Calculated properties

tetragonal MoO(PO4) (No. 85) was studied in r2SCAN+U+rVV10, where its lattice vibrational free energy at 50 K equals 93 meV/atom, its lattice vibrational free energy at 100 K equals 92 meV/atom, its lattice vibrational free energy at 200 K equals 85 meV/atom, its lattice vibrational free energy at 298 K equals 73 meV/atom, its lattice vibrational free energy at 600 K equals 3 meV/atom and its lattice vibrational free energy at 1000 K equals -141 meV/atom.
Within r2SCAN meta-GGA, triclinic K6Pb2O5 (potassium lead oxide) (No. 2) is found to have a lattice vibrational free energy at 50 K of 35 meV/atom, a lattice vibrational free energy at 100 K of 31 meV/atom, a lattice vibrational free energy at 200 K of 11 meV/atom, a lattice vibrational free energy at 298 K of -19 meV/atom, a lattice vibrational free energy at 600 K of -153 meV/atom and a lattice vibrational free energy at 1000 K of -389 meV/atom.
ZnSnSb2 (I-42d) was studied in r2SCAN+rVV10, where its lattice vibrational free energy at 50 K equals 23 meV/atom, its lattice vibrational free energy at 100 K equals 16 meV/atom, its lattice vibrational free energy at 200 K equals -10 meV/atom, its lattice vibrational free energy at 298 K equals -47 meV/atom, its lattice vibrational free energy at 600 K equals -206 meV/atom and its lattice vibrational free energy at 1000 K equals -476 meV/atom.
Within r2SCAN+rVV10, tetragonal C12H16AgBF4N4O2 (No. 81) is found to have a lattice vibrational free energy at 50 K of 196 meV/atom, a lattice vibrational free energy at 100 K of 194 meV/atom, a lattice vibrational free energy at 200 K of 186 meV/atom, a lattice vibrational free energy at 298 K of 173 meV/atom, a lattice vibrational free energy at 600 K of 114 meV/atom and a lattice vibrational free energy at 1000 K of -3 meV/atom.